{"compound": "ordered SnAs0.8P0.2", "space_group": "I4/mmm, no. 139", "method": "DFT-r2SCAN", "band centre from the Fermi level (filled shells, As 4p) [eV]": -3.30, "electrons per atom (filled shells, P 3p)": 3.7, "band centre from the Fermi level (filled shells, P 3p) [eV]": -3.23}
{"compound": "Au3RhNb10Ta2", "space_group": "Pmmm, no. 47", "method": "DFT-r2SCAN", "resistivity times mean free path along worst axis [×10⁻¹⁶ Ω m²]": 15.6}
{"compound": "MgNi4P2", "space_group": "R-3m", "method": "DFT-r2SCAN", "states at the Fermi level per eV per atom of its element (Ni 3d)": 0.58, "states at the Fermi level per eV per atom of its element (P 3p)": 0.44}
{"compound": "La2YSbO7", "space_group": "Imma", "method": "DFT-r2SCAN", "volume [Å³ per atom]": 15}
{"compound": "Ga3Ir2Hf3", "space_group": "P-62m, no. 189", "system": "recoil-free γ-ray resonance absorption by iridium-193", "method": "DFT-r2SCAN", "isomer shift against Ir metal (Ir) [mm/s]": 1.78}
{"compound": "Fe3Si", "space_group": "P63/mmc, no. 194", "method": "DFT-r2SCAN", "states at the Fermi level per eV per atom of its element (Fe 3d)": 0.59, "states at the Fermi level per eV per atom of its element (Si 3p)": 0.28}
{"compound": "PtLaSr2O6", "space_group": "P21/c, no. 14", "method": "DFT-r2SCAN", "states at Fermi level with spin-orbit coupling [per eV per atom]": 0.50}
{"compound": "CaCsBr3", "space_group": "I4/mcm, no. 140", "method": "r2SCAN+rVV10", "hole mass (in the ab plane) [m_e]": 2.9, "hole mass (along c) [m_e]": 1.2}
{"compound": "C13H9NO2", "space_group": "P21, no. 4", "method": "r2SCAN+rVV10", "energy above hull [meV/atom]": 237, "cohesive energy [eV/atom]": 5.38, "density [g/cm³]": 1.50}
{"compound": "IrCr2V8", "space_group": "C2/m, no. 12", "method": "DFT-r2SCAN", "elastic constant (C11) [GPa]": 311, "elastic constant (C12) [GPa]": 186, "elastic constant (C13) [GPa]": 194, "elastic constant (C22) [GPa]": 310, "elastic constant (C23) [GPa]": 197, "elastic constant (C33) [GPa]": 299}
{"compound": "K4As2O7", "space_group": "C2/c, no. 15", "method": "DFT-r2SCAN", "field gradient Vzz (As) [×10²¹ V/m²]": 15.8, "field gradient's asymmetry (As)": 0.09, "quadrupole coupling size (As) [MHz]": 119, "highest NQR line (As) [MHz]": 59.5}
{"compound": "ZrO5S", "space_group": "Pnma, no. 62", "method": "r2SCAN+SOC", "valence spin splitting [meV]": 0.00, "valence spin splitting coefficient α [eV Å]": 0.00, "conduction spin splitting [meV]": 0.00, "conduction spin splitting coefficient α [eV Å]": 0.00}
{"compound": "MnCuKCl6", "space_group": "C2, no. 5", "method": "r2SCAN+U+rVV10", "formation energy [eV per atom]": -1.3}
{"compound": "Fe4Mn2GeSi", "space_group": "P-4m2, no. 115", "method": "DFT-r2SCAN", "quadrupole coupling size (Ge) [MHz]": 1.36, "highest NQR line (Ge) [MHz]": 0.227, "field gradient Vzz (Si) [×10²¹ V/m²]": -0.19, "field gradient's asymmetry (Si)": 0.00}
{"compound": "Zn2Te4O10", "space_group": "Pnma, no. 62", "method": "DFT-r2SCAN", "energy above hull [meV/atom]": 17, "cohesive energy [eV/atom]": 3.75, "density [g/cm³]": 5.66, "formation energy with spin-orbit coupling [eV/atom]": -1.207}
{"compound": "TlCsSiSeS2", "space_group": "C2/m, no. 12", "method": "r2SCAN+rVV10", "mean Bader charge (Cs) [e]": 0.82, "mean Bader charge (Tl) [e]": 0.57, "mean Bader charge (Si) [e]": 2.57, "mean Bader charge (Se) [e]": -1.19, "mean Bader charge (S) [e]": -1.39}